Calculated properties

RuNiAl2(110) slab in P4/mmm, No. 123, 6.3 Å film; DFT-PBEsol; E_surf: 2.17 J/m²
rock-salt LiCl in Fm-3m, (110) surface, 7.2 Å film; DFT-PBE; E_surf: 0.27 J/m²
MoSi2C3 in Imm2, (010) surface, 4.8 Å film; DFT-r2SCAN (remark: doubtful: it includes the strain energy of another functional's geometry); E_surf: 1.74 J/m²
Sn2AsI(11-20) slab in R-3m, No. 166, 4.2 Å film; PET-MAD-S 1.6 (machine-learned potential); E_surf: 0.22 J/m²
C40 VSi2 in P6422, (0001) surface, 10.6 Å film; DFT-PBEsol (remark: doubtful: it includes the strain energy of another functional's geometry); E_surf: 2.48 J/m²
orthorhombic GdScO3(001) slab, 5.4 Å film; DFT-r2SCAN (remark: doubtful: it includes the strain energy of another functional's geometry); E_surf: 1.50 J/m²
Ni2AsI(11-20) slab in P-6m2, No. 187, 3.7 Å film; DFT (LDA); E_surf: 0.51 J/m²
Hg2Zn3S4Se(11-20) slab in R3m, No. 160, 7.9 Å film; PET-MAD-S 1.6 (machine-learned potential); E_surf: 0.30 J/m²
FeCo3(111) slab in Pm-3m, No. 221, 8.0 Å film; MEAM (force field); E_surf: 2.12 J/m²
InGaZnO4(11-20) slab in R3m, No. 160, 6.6 Å film; vdW-DF2 (remark: doubtful: it includes the strain energy of another functional's geometry); E_surf: 1.09 J/m²
RuCoAl(001) slab in Cmcm, No. 63, 4.2 Å film; PET-OMat-S (machine-learned potential); E_surf: 1.73 J/m²
ordered Ge0.5Si0.5O2(100) slab in Pmn2_1, No. 31, 5.6 Å film; DFT-PBEsol; E_surf: 1.28 J/m²
CoNiGeSi(001) slab in P2_1/m, No. 11, 17.6 Å film; DFT-PBEsol; E_surf: 1.95 J/m²
Ge7C(11-20) slab in P3m1, No. 156, 5.7 Å film; DFT-r2SCAN (remark: doubtful: it includes the strain energy of another functional's geometry); E_surf: 0.67 J/m²
Na2LiGaAs2(110) slab in Cmce, No. 64, 9.2 Å film; DFT-PBE; E_surf: 0.50 J/m²
nickeline (NiAs) in P6_3/mmc, No. 194, (11-20) face, 7.3 Å film; SevenNet-0 (machine-learned potential); E_surf: 0.73 J/m²
AuAlGa in F-43m, (110) surface, 4.3 Å film; r2SCAN+D3(BJ) (remark: doubtful: it includes the strain energy of another functional's geometry); E_surf: 1.23 J/m²
CaPtGa in Pnma, (010) surface, 4.4 Å film; PET-OMat-S (machine-learned potential); E_surf: 0.75 J/m²
Ga2Al3As3Sb2(11-20) slab in R3m, No. 160, 4.2 Å film; DFT-PBE (remark: doubtful: it includes the strain energy of another functional's geometry); E_surf: 0.41 J/m²
ordered MgSe0.4Te0.6(100) slab in C2/m, No. 12, 18.3 Å film; PBEsol+D3 (remark: doubtful: it includes the strain energy of another functional's geometry); E_surf: 0.64 J/m²
MnAs(001) slab in Pnma, No. 62, 8.9 Å film; DFT-PBEsol; E_surf: 1.65 J/m²
SnGeSSe(11-20) slab in R3m, No. 160, 6.0 Å film; DFT (LDA) (remark: doubtful: it includes the strain energy of another functional's geometry); E_surf: 0.52 J/m²
ordered W0.5Mo0.5Si2(010) slab in Cmmm, No. 65, 7.9 Å film; DFT (LDA) (remark: doubtful: it includes the strain energy of another functional's geometry); E_surf: 2.64 J/m²
α-cristobalite SiO2 in P43212, (001) surface, 8.6 Å film; PBE+D3 (remark: doubtful: it includes the strain energy of another functional's geometry); E_surf: 2.11 J/m² [observed: SiO2 (amorphous): mean surface energy 0.259 J/m² (296 K, heat of solution)]